First-principles data

formula	symmetry	method	remark	calculated band gap E_g [eV]	experiment
MgZn2-type CeOs2	-	DFT (r2SCAN)	-	0.00	band gap 0 eV (C14 (MgZn2 type), a metal, no gap)
Ag(AsF6)F	Pnma	r2SCAN+rVV10	-	1.09	-
Sc11Ga20CrO48	P1	hybrid DFT (HSE06)	-	4.44	-
Mg2Zr2Ti	I4/mmm	DFT (r2SCAN)	-	0.00	-
ZrGe2O6	C2/c	G0W0 with spin-orbit coupling	-	7.07	-
YAuO2	P63/mmc	hybrid DFT (HSE06)	-	3.65	-
pyrochlore Ho2Mn2O7	-	r2SCAN+rVV10	4f levels left out	1.85	-
AgAuSe	Cmcm	r2SCANh	-	1.24	-
AgZn2O(BO3)	P21/c	hybrid DFT (HSE06)	-	2.65	-
GaAlAsP	R3m	evGW0	-	2.47	-
zinc manganese oxide	I41/amd	hybrid DFT (HSE06)	-	3.09	band gap 1.7 eV (spinel, p-type)
chalcopyrite BeSnP2	-	r2SCAN+rVV10	-	1.16	-